compound & space group & case & theory & remark & γ_surf [J m-2] \\
\hline
Mg2C & Fm-3m & (111) surface, 18.8 Å film & GGA-PBEsol & - & 0.96 \\
SrZnGa2 & Cmcm & (001) surface, 10.1 Å film & rev-vdW-DF2 & doubtful: it includes the strain energy of another functional's geometry & 0.96 \\
(11-20)-oriented CsYbS2 surface & R-3m & slab thickness = 7.9 Å & PET-OMat-S (machine-learned potential) & - & 0.41 \\
(001)-oriented scheelite-type sodium perrhenate surface & - & slab thickness = 8.7 Å & r²SCAN & - & 0.24 \\
(10-10)-oriented IrGa2 surface & P-62m & slab thickness = 6.1 Å & LDA & doubtful: it includes the strain energy of another functional's geometry & 1.73 \\
(11-20)-oriented Pd2Te3 surface & R-3 & slab thickness = 10.6 Å & BEEF-vdW & doubtful: it includes the strain energy of another functional's geometry & 0.37 \\
NbIr2Cu & I4/mmm & (100) surface, 3.9 Å film & vdW-DF3-opt1 & doubtful: it includes the strain energy of another functional's geometry & 3.00 \\
TiAg4 & I4/m & (100) surface, 16.1 Å film & GGA-PBEsol & - & 1.80 \\
HgZn2S2Te & Imm2 & (100) surface, 4.0 Å film & PET-MAD-S 1.6 (machine-learned potential) & - & 0.26 \\
YHOSe & P21/m & (010) surface, 9.9 Å film & MACE-MPA-0 (machine-learned potential) & - & 0.62 \\
Ti3Pt2NiGe3 & P3m1 & (11-20) surface, 8.2 Å film & PET-OMat-S (machine-learned potential) & - & 1.86 \\
(100)-oriented SrRhPdP2 surface & I-4m2 & slab thickness = 8.3 Å & MACE-MPA-0 (machine-learned potential) & - & 0.79 \\
(010)-oriented SrCF surface & C2/m & slab thickness = 10.2 Å & SevenNet-0 (machine-learned potential) & - & 0.51 \\
(11-20)-oriented NiAgCu2 surface & R-3m & slab thickness = 3.9 Å & EAM (force field) & - & 1.50 \\
(11-20)-oriented InAl4N2P3 surface & R3m & slab thickness = 3.6 Å & LDA & doubtful: it includes the strain energy of another functional's geometry & 0.65 \\
(100)-oriented NpIr2Si2 surface & P4/nmm & slab thickness = 4.1 Å & PBEsol+SOC & not the ground state; doubtful: the run may have ended in a false, metastable or unconverged electronic or spin state & 1.90 \\